DFT results

According to r2SCAN+U, La2FeIrO6 in P21/c has a formation energy of -2.6 eV/atom.
At the r2SCAN meta-GGA level, orthorhombic NaWSi2 in Cmcm shows a formation energy of -0.2 eV/atom.